Computed values

Within r2SCAN meta-GGA, VO(AsO4) (Cc, #9) is found to have a shear elastic modulus of 37 GPa and a Young's modulus of elasticity of 90 GPa.
Within G₀W₀@r2SCAN, MgGa2SnN4 (I-42m) is found to have a p-type Fermi surface complexity factor Nv*K* from G0W0 of 2.6, a single-shot GW effective mass of holes in the lightest direction of 1.03 m0, a hole mass mh at the G_0W_0 level (max. over directions) of 1.08 m0, an assured G₀W₀ valence-band complexity factor of 2.6 and an assured valence-band density of states effective mass in the G0W0 approximation of 2.01 m0.
Within r2SCAN meta-GGA, MgAg2Cd (110) (Fm-3m, #225) is found to have a surface formation energy of 0.9 J/m2.
ZnIn2SnO6 (R3, #146) was studied in HSE06 hybrid DFT, where its lattice thermal conductivity (LTC) along the highest-LTC direction, HSE06-BTE, 300 K equals 6.50 W/m-K.
Within DD-r2SCANH with spin-orbit coupling, Ba2Sr2CaTi5O15 (Pm, #6) is found to have a calculated band gap Eg of 3.9 eV.
Sc2SbS (R-3m) (spin-orbit: if heavy) was studied in Ziman's formula (on r2SCAN's electron-phonon coupling, with PBEsol's spin-orbit correction), where its (1/ρ)(dρ/dT) of the phonon-limited resistivity at room temperature in r2SCAN with any SOC correction equals 0.371 % per K.
TaWSe4 (P-6m2, #187) was studied in r2SCAN meta-GGA, where its transparency bandwidth above the lowest plasmon energy equals 0.12 eV, its spectral bandwidth of optical hyperbolicity equals 0.27 eV, its C* value in CIELAB colour space equals 10, its lightness in CIE L*a*b* colour space equals 65, its color coordinate a* equals 1 and its yellowness (b*) equals -10.
tetradymite-type Hf2PTe2 (R-3m) was studied in r2SCAN+rVV10, where its spectral bandwidth of optical hyperbolicity equals 0.45 eV, its C* value in CIELAB colour space equals 6, its lightness in CIE L*a*b* colour space equals 66, its color coordinate a* equals -2, its yellowness (b*) equals -6 and its lowest of the three principal plasma energies equals 1.76 eV.
Gd3YO6 (Ia-3, #206) was studied in HSE06, on the structure from r2SCAN, of the electrons alone, at long wavelengths, where its real part of the refractive index equals 1.918 and its optical anisotropy Δn equals 0.000.
HoAlO3 (Pm-3m, #221) was studied in r2SCAN meta-GGA, where its ρ equals 8.07 g/cm3 and its energy above the lowest-energy combination of other phases equals 149 meV/atom.
HfZrIr2 (Pm, #6) (without spin polarization) was studied in r2SCAN meta-GGA, where its ρ equals 15.19 g/cm3, its cohesive energy Ec equals 7.55 eV per atom and its DOS(EF) equals 0.472 per eV per atom.
MgCd3S4 (120) (Pmn2_1, #31) was studied in r2SCAN+rVV10, where its surface formation energy equals 0.6 J/m2.
Within r2SCAN+U, Li7W5O16 (P1, #1) is found to have a calculated EP at the smallest direct gap of 0.05 eV, a calculated optical absorption edge minus bandgap of 0.02 eV, a birefringence at 589 nm of 0.302 and an index of refraction at 589 nm of 2.47.
GaSi3C3N (010) (Pm, #6) was studied in r2SCAN meta-GGA, where its VBM depth below vacuum equals 5.0 eV.
Within r2SCAN meta-GGA, the (110) surface of Ta8Mn (I4/mmm) (no spin) is found to have a workfunction of 4.9 eV.
BeRh2O4 (Pnma, #62) was studied in r2SCAN+U, where its ΔHf equals -1.6 eV per atom.
HgBeTe2 (I-42d, #122) was studied in AMSET without the carriers' screening of phonons (r2SCAN's bands fitted to HSE06's, with spin-orbit coupling), where its relative contribution of polar optical phonons to electron scattering in the pure crystal at 600 K equals 91 %, its ratio of the maximum n-type power factor along the best axis to the worst-axis power factor at the same carrier concentration (AMSET, 600 K) equals 5.9, its AMSET power factor at 600 K and optimal electron doping along the most favourable axis equals 35.7 μW/(cm K²), its AMSET n-type conductivity at 600 K for n = 10¹⁹ cm⁻³ equals 50 S/cm and its electron drift mobility μ computed using AMSET at a carrier density of 10¹⁹ cm⁻³ and 600 K equals 31 cm² V⁻¹ s⁻¹.
Within r2SCAN meta-GGA, NbRu (P4/mmm) is found to have a ΔHf of -0.2 eV per atom.
Ho3GaS6 (221) (Cmc2_1, #36) was studied in r2SCAN+rVV10, where its surface formation energy equals 0.8 J/m2.
Within r2SCAN meta-GGA, Cu2InGaS4 (I-4) is found to have a shear elastic modulus of 32 GPa and a Young's modulus of elasticity of 85 GPa.
Within r2SCAN meta-GGA, ZrGe (P2_13, #198) is found to have a V/N of 20 Å³/atom.
BaGa(BO3)F2 (P-62c, #190) was studied in Boltzmann equation in r2SCAN, where its r2SCAN BTE coherent share of κ_lat at room temperature equals 8.98 %, its ratio of maximum to minimum directional lattice thermal conductivity at room temperature from the Boltzmann transport equation with the r2SCAN functional equals 1.01, its 300 K lattice thermal conductivity (LTC) in the lowest-κ direction from r2SCAN Boltzmann transport calculations equals 2.54 W/m-K, its mean fractional phonon linewidth at room temperature from r²SCAN Boltzmann transport calculations equals 2.83 % and its Tr(κL)/3 (r2SCAN, T = 300 K) equals 2.55 W/m-K.
LaGeSb (Cmcm) was studied in r2SCAN meta-GGA, where its second-highest principal plasma energy divided by the highest equals 0.84, its flat-surface solar absorptance equals 44 %, its luminous transmittance in daylight (10 nm film) equals 32 %, its LSPR quality factor −ε′/ε″ (λ = 633 nm) equals 0.00, its optical reflectivity at a wavelength of 633 nm equals 48 % and its reflectance difference between polarizations at 633 nm equals 13 points.
Within r2SCAN meta-GGA, HfTi2Ge (Cmcm, #63) is found to have a V/N of 18 Å³/atom.